Calculated properties

We ran one-shot HSE06 on r2SCAN+rVV10 orbitals and geometries on a free-standing (011) film of 8 cation layers cut from antipolar orthorhombic (Pbca) Hf0.5Zr0.5O2 (indexed on a 10.0 × 5.2 × 5.1 Å cell, Hf and Zr in alternate planes, with 6 H2O taken up on each face per 73 Å² cell) (remark: not checked against measurements; some molecules are loosely bound and turn easily; sensitive to the arrangement of H) and found that its change in ionization potential relative to the bare film (from the bulk VBM, averaged over both surfaces) is -0.84 eV.
We ran one-shot HSE06 on r2SCAN+rVV10 orbitals and geometries on a free-standing (011) film of 8 cation layers cut from polar orthorhombic (Pca21) HfO2 (polar axis c, with 2 H2O taken up on each face per 37 Å² cell) (remark: not checked against measurements; the bare film is only metastable; sensitive to the arrangement of H) and found that its change in ionization potential relative to the bare film (from the bulk VBM, averaged over both surfaces) is -0.45 eV.